Calculated properties

Q: What does rev-vdW-DF2 give for La₄Sb₃As (space group Pm3̄m, no. 221) (remark: doubtful: it includes the strain energy of another functional's geometry)?
A: The excess enthalpy over a mechanical mixture of Fm3̄m LaSb and Fm3̄m LaAs is 35.52 meV/atom.